{"formula": "BaNCOI", "sg": "Pnma", "case": "(001) surface, 5.9 Å film", "xc": "TM", "electron affinity χ [eV]": 2.1}
{"formula": "Ca₃N₂", "sg": "P-3m1, no. 164", "case": "(10-11) surface plane, slab thickness = 8.9 Å", "xc": "r²SCAN+D3(BJ)", "electron affinity χ [eV]": 1.4}
{"formula": "Mn₂ZrWO₈", "sg": "Cmmm, no. 65", "case": "(010) surface plane, slab thickness = 3.5 Å", "xc": "DFT-HSE06", "remark": "not the ground state", "electron affinity χ [eV]": 5.4}
{"formula": "PdN2O6", "case": "sheet", "xc": "DFT (LDA)", "electron affinity χ [eV]": 5.7}
{"formula": "Rb₂AgNbS₄", "sg": "Fddd, no. 70", "case": "(010) surface plane, slab thickness = 6.8 Å", "xc": "rev-vdW-DF2", "electron affinity χ [eV]": 2.8}
{"formula": "ZnHfN₂", "sg": "P3m1, no. 156", "case": "(11-20) surface plane, slab thickness = 6.5 Å", "xc": "DFT-HSE06", "electron affinity χ [eV]": 1.9}
{"formula": "CdZn2Te3", "sg": "Imm2", "case": "(010) surface, 6.6 Å film", "xc": "HISS", "electron affinity χ [eV]": 3.5}
{"formula": "Ca₂BiF", "sg": "P2₁/c, no. 14", "case": "(001) surface plane, slab thickness = 10.3 Å", "xc": "HISS", "electron affinity χ [eV]": 2.2}
{"formula": "SnPtO₄", "sg": "I4₁md, no. 109", "case": "(110) surface plane, slab thickness = 6.9 Å", "xc": "HISS+SOC", "electron affinity χ [eV]": 6.0}
{"formula": "Cd3SnSe4", "sg": "I-42m", "case": "(100) surface, 12.5 Å film", "xc": "HISS", "electron affinity χ [eV]": 4.7}
{"formula": "Ca₂SiS₄", "sg": "Fddd, no. 70", "case": "(010) surface plane, slab thickness = 11.9 Å", "xc": "BLYP", "electron affinity χ [eV]": 2.8}
{"formula": "Ca₂ScBiO₆", "sg": "P2₁/c, no. 14", "case": "(010) surface plane, slab thickness = 8.6 Å", "xc": "MS1", "electron affinity χ [eV]": 4.4}
{"formula": "VNICl₃", "sg": "P-1, no. 2", "case": "two-dimensional crystal, 1 layer thick", "xc": "rev-vdW-DF2", "electron affinity χ [eV]": 5.4}
{"formula": "TiS₂I₂", "sg": "C2/m, no. 12", "case": "two-dimensional crystal, 2 monolayers", "xc": "HSE12s", "electron affinity χ [eV]": 4.7}
{"formula": "CaPb₂Br₆", "case": "two-dimensional crystal", "xc": "rev-vdW-DF2", "electron affinity χ [eV]": 4.1}
{"formula": "Sn2S3Se", "sg": "Cm", "case": "sheet, 1 layer", "xc": "DFT (LDA)", "remark": "doubtful", "electron affinity χ [eV]": 5.6}
{"formula": "AgAlS₂", "sg": "Pna2₁, no. 33", "case": "(100) surface plane, slab thickness = 6.6 Å", "xc": "optB88-vdW", "electron affinity χ [eV]": 3.6}
{"formula": "Li₃UO₄", "sg": "I4/mmm, no. 139", "case": "(100) surface plane, slab thickness = 4.4 Å", "xc": "DFT-r2SCAN", "electron affinity χ [eV]": 1.8}
{"formula": "BaCoTe₂O₈", "sg": "C2/m, no. 12", "case": "(100) surface plane, slab thickness = 4.2 Å", "xc": "DFT-r2SCAN", "electron affinity χ [eV]": 6.2}
{"formula": "PbCd2STe2", "sg": "P3m1", "case": "(11-20) surface, 11.7 Å film", "xc": "r²SCAN+SOC", "electron affinity χ [eV]": 3.6}
{"formula": "PtSSe", "sg": "R-3m, no. 166", "case": "two-dimensional crystal, 2 monolayers", "xc": "MS1", "electron affinity χ [eV]": 4.8}
{"formula": "LiAg₃Cl₄", "sg": "I-42m, no. 121", "case": "(100) surface plane, slab thickness = 8.7 Å", "xc": "WC", "electron affinity χ [eV]": 5.0}
{"formula": "ordered Mg₀.₈Zn₀.₂Se", "sg": "R3m, no. 160", "case": "(11-20) surface plane, slab thickness = 8.3 Å", "xc": "HLE17", "electron affinity χ [eV]": 4.0}
{"formula": "Cu2SiS3", "sg": "Cmc21", "case": "(100) surface, 16.2 Å film", "xc": "DFT-r2SCAN", "electron affinity χ [eV]": 3.5}
{"formula": "SrLaGaO4", "sg": "I4mm", "case": "(100) surface, 5.8 Å film", "xc": "r²SCAN+D3(BJ)-ATM", "electron affinity χ [eV]": 1.8}
{"formula": "Sr₂SnS₃", "sg": "C2/c, no. 15", "case": "(001) surface plane, slab thickness = 4.0 Å", "xc": "SG4", "electron affinity χ [eV]": 2.7}
{"formula": "ordered Hg₀.₇₅Zn₀.₂₅S", "case": "(010)-oriented film, thickness: approx. 8 Å, indexing: ordered cell, substitution: Se for outermost S", "xc": "DFT-r2SCAN", "electron affinity χ [eV]": 4.4}
{"formula": "BiSbTe3", "sg": "P21/m", "case": "sheet, 1 layer", "xc": "r²SCAN+D3(BJ)", "electron affinity χ [eV]": 4.2}
{"formula": "ordered Li₂S₀.₅Se₀.₅", "sg": "P4/mmm, no. 123", "case": "(101) surface plane, slab thickness = 6.7 Å", "xc": "DFT (LDA)", "electron affinity χ [eV]": 1.6}
{"formula": "MoSSe", "sg": "R3m, no. 160", "case": "two-dimensional crystal, 4 monolayers", "xc": "DFT (LDA)", "remark": "doubtful", "electron affinity χ [eV]": 4.0}
{"formula": "KBiTe₂", "sg": "R-3m, no. 166", "case": "(11-20) surface plane, slab thickness = 6.8 Å", "xc": "DFT-HSE06", "electron affinity χ [eV]": 3.5}
{"formula": "GaS", "sg": "C2/m", "case": "sheet, 1 layer", "xc": "MS1", "electron affinity χ [eV]": 3.2}